When a Ga atom (bonded to 4 O at 1.81 to 1.91 Å) (the highest in coupling of 3 such) in underdense amorphous InGaZnO₄ of density 4.75 g/cm³ (no defects, quench #6) is calculated with r2SCAN with semicore states (remark: such values missed their lab check; a learned potential made the glass), the ⁷¹Ga NMR quadrupolar coupling parameter C_Q is 19.5 MHz. We ran HSE06 on r2SCAN+rVV10 geometries on Hf₀.₅Zr₀.₅O₂:Ti (Pca2₁, Ti on 6.25% of cation sites) (zero pressure, single Hf₁₅Zr₁₅Ti₂O₆₄ SQS realization, uniform (no nucleation or domain walls) switching via Pbcm with through-plane O displacement past the cations) and found that its computed energy band gap (at the transition state) is 4.74 eV.